DFT results

* AlIn3Br12 (C2): HSE06+D3 energy of mixing ΔE_mix (reference states: InBr₃ and AlBr₃, both in space group C2/m) 3.500 meV atom⁻¹
* Al₃InBr₁₂ (No. 5): HSE06+D3 energy of mixing ΔE_mix (reference states: InBr₃ and AlBr₃, both in space group C2/m) 4.876 meV atom⁻¹